Calculated properties

When tetragonal Cu6NiAl7Te14 (space group P-4m2, #115) is calculated with r2SCAN meta-GGA (remark: the magnetic order is undecided), the largest local moment is 0.81 Bohr magnetons, the Js is 0.02 T, the Fermi-level spin polarization magnitude is 100 % and the FM stabilisation energy against the most favourable competing order is 1 meV per magnetic atom.

We ran r2SCAN meta-GGA on hexagonal Mn3FeGe3 (space group P-6c2, #188) and found that its largest local moment is 3.43 Bohr magnetons, its Js is 0.00 T, its Fermi-level spin polarization magnitude is 0.00 % and its FM stabilisation energy against the most favourable competing order is -10 meV per magnetic atom.

We ran r2SCAN meta-GGA on cubic BaSrRuNbO6 (space group F-43m, #216) and found that its largest local moment is 0.63 Bohr magnetons, its Js is 0.09 T, its Fermi-level spin polarization magnitude is 100 % and its FM stabilisation energy against the most favourable competing order is 49 meV per magnetic atom.

When tetragonal Mn2FeF6 (space group P42/mnm, #136) is calculated with r2SCAN meta-GGA, the largest local moment is 4.19 Bohr magnetons, the Js is 0.00 T and the FM stabilisation energy against the most favourable competing order is -37 meV per magnetic atom.

We ran r2SCAN meta-GGA on monoclinic Mn2Au3Si (space group P21, #4) (remark: the magnetic order is undecided) and found that its largest local moment is 4.16 Bohr magnetons, its Js is 0.83 T, its Fermi-level spin polarization magnitude is 16 % and its FM stabilisation energy against the most favourable competing order is 3 meV per magnetic atom.

When orthorhombic Na2MgMoO4 (space group Pmn21, #31) is calculated with r²SCAN+U, the largest local moment is 0.99 Bohr magnetons, the Js is 0.00 T and the FM stabilisation energy against the most favourable competing order is -25 meV per magnetic atom.

We ran r²SCAN+rVV10 on Ag2Cu2SeO5 (space group P21) and found that its largest local moment is 0.58 Bohr magnetons, its Js is 0.00 T and its FM stabilisation energy against the most favourable competing order is -49 meV per magnetic atom.

When Mn4NH3 (space group Pm-3m) is calculated with r2SCAN meta-GGA, the largest local moment is 3.13 Bohr magnetons, the Js is 0.00 T, the Fermi-level spin polarization magnitude is 0.00 % and the FM stabilisation energy against the most favourable competing order is -12 meV per magnetic atom.

We ran r2SCAN meta-GGA on triclinic Co2Zr2TaN5 (space group P-1, #2) and found that its largest local moment is 2.18 Bohr magnetons, its Js is 0.00 T, its Fermi-level spin polarization magnitude is 0.00 % and its FM stabilisation energy against the most favourable competing order is -115 meV per magnetic atom.

We ran r2SCAN meta-GGA on Ti4MnGaAl2 (space group Pmmm) and found that its largest local moment is 3.65 Bohr magnetons, its Js is 0.02 T, its Fermi-level spin polarization magnitude is 25 % and its FM stabilisation energy against the most favourable competing order is 68 meV per magnetic atom.

We ran HSE06+D3 on monoclinic V3As2Se3 (space group P21/m, #11) (remark: the magnetic order is undecided) and found that its largest local moment is 2.16 Bohr magnetons, its Js is 0.00 T and its FM stabilisation energy against the most favourable competing order is -46 meV per magnetic atom.

We ran r²SCAN+U on Sr2VO4 (space group I4/mmm) and found that its largest local moment is 0.77 Bohr magnetons, its Js is 0.00 T and its FM stabilisation energy against the most favourable competing order is -9.5 meV per magnetic atom.